Calculated properties

bare (0001) face of alpha-phase Al2O3, reaction Al* + SiF4(g) → [1 Si in Al's place, with 1 F adsorbed]* + AlF3(g) at a top Al atom (originally bonded to 3 O), surface area of 1.37 nm² per cell by RPBE//r2SCAN+rVV10 (remark: not checked against measurements) → reaction energy for the conversion step -0.92 eV
β-Ga2O3 (010), clean surface, reaction Ga* + MoF6(g) → [1 Mo in Ga's place, with 3 F adsorbed]* + GaF3(g) at a top Ga atom (originally bonded to 3 O), surface area of 1.37 nm² per cell by r2SCAN+rVV10 (remark: not checked against measurements; the surface is metastable, as it has a lower form) → reaction energy for the conversion step -3.88 eV
bare wurtzite ZnO(10-10), reaction Zn* + SiBr4(g) → [1 Si in Zn's place, with 2 Br adsorbed]* + ZnBr2(g) at a top Zn atom (originally bonded to 3 O), 1.34 nm² cell by rev-vdW-DF2//r2SCAN+rVV10 (remark: not checked against measurements) → reaction energy for the conversion step -3.55 eV
bare amorphous HfO2, reaction Hf* + TiF4(g) → [1 Ti in Hf's place]* + HfF4(g) at a top Hf atom (originally bonded to 5 O), 1.19 nm² cell by rev-vdW-DF2//r2SCAN+rVV10 (remark: not checked against measurements; one patch of a glass that a learned potential made) → reaction energy for the conversion step 0.43 eV
clean MgO(100), reaction Mg* + BCl3(g) → [1 B in Mg's place, with 1 Cl adsorbed]* + MgCl2(g) at a top Mg atom (originally bonded to 5 O), surface area of 1.41 nm² per cell by RPBE//r2SCAN+rVV10 (remark: not checked against measurements) → reaction energy for the conversion step 0.75 eV
bare r-SnO2(110) (r = rutile), reaction Sn* + WCl6(g) → [1 W in Sn's place, with 2 Cl adsorbed]* + SnCl4(g) at a top Sn atom (originally bonded to 5 O), surface area of 1.29 nm² per cell by ωB97M-V//r2SCAN+rVV10 (remark: not checked against measurements; sensitive to the slab's thickness) → reaction energy for the conversion step -3.96 eV
bare (111) facet of bixbyite-structured In2O3, reaction In* + SiF4(g) → [1 Si in In's place, with 1 F adsorbed]* + InF3(g) at a top In atom (originally bonded to 5 O), surface area of 1.78 nm² per cell by rev-vdW-DF2//r2SCAN+rVV10 (remark: not checked against measurements) → reaction energy for the conversion step 2.45 eV
clean (-111) facet of m-ZrO2, reaction Zr* + HfCl4(g) → [1 Hf in Zr's place]* + ZrCl4(g) at a top Zr atom (originally bonded to 6 O), surface area of 1.33 nm² per cell by ωB97M-V//r2SCAN+rVV10 (remark: not checked against measurements) → reaction energy for the conversion step 0.03 eV